Calculated properties

compound	space group	system	method	remark	result	lab value
CaAl2TiO6	I-42m	using the SrAl2TiO6 cell parameters	DFT-PBE	-	calculated direct gap Eg,dir 1.566 eV	-
La4PO4Cl	C2/m	-	DFT-PBE	-	density ρ 5.481 g/cm^3; average nearest-neighbor distance ⟨dNN⟩ 2.523 Å; unit-cell edge length a 13.91 Å; unit-cell parameter b 4.029 Å; unit cell dimension c 8.142 Å; interaxial angle β in the conventional cell 114.3 degrees	-
Sb2STe2	R3m	-0.5% biaxial strain parallel to (0001)	PBE+D3(BJ)	-	strain along the (0001) plane normal 0.553 %	-
WMo3N4	P-6m2	+3% biaxial strain parallel to (0001)	MACE-MPA-0 (machine-learned potential)	-	total energy per atom referenced to zero strain 41.08 meV/atom; average of the two in-plane principal stresses (tension taken as positive) 20.18 GPa	-
LiGaAsCl	I212121	at p = 3 GPa	DFT-PBE	without LO-TO splitting	highest phonon wavenumber at q = 0 (without LO–TO splitting) 384 cm-1	-
cubic BaTiO3	Pm-3m	-	r2SCANh	-	calculated VBM–CBM gap 2.82 eV	band gap = 3.41 eV (thermal gap from high-temperature equilibrium conductivity (above 600 C), conductivity minimum vs PO2)
LiAg3I4	C2/m	-	DFT-PBE	without LO-TO splitting	highest phonon wavenumber at q = 0 (without LO–TO splitting) 200 cm-1	-
8H-SiC	P63mc	+3% biaxial strain in the (0001) plane, other dimensions held	DFT-PBEsol	-	average nearest-neighbor distance ⟨dNN⟩ 1.902 Å; shortest C nearest-neighbour distance 1.900 Å; longest C–X distance (X = first-shell neighbor) 1.933 Å	-